First-principles data

LiOsO3 (R-3c), (11-20) surface, 7.6 Å film; DFT (PBEsol); specific surface energy 1.43 J/m²
wolframite-type ZnWO4, (001) face, slab thickness = 7.5 Å; DFT (PBE); specific surface energy 0.95 J/m²
orthorhombic HfZr2TiN2 (Amm2), (010) face, slab thickness = 15.2 Å; DFT (PBEsol); specific surface energy 2.44 J/m²
MnP-type NiGe, (100) face, slab thickness = 7.9 Å; DFT (r2SCAN) (remark: doubtful: it includes the strain energy of another functional's geometry); specific surface energy 1.90 J/m²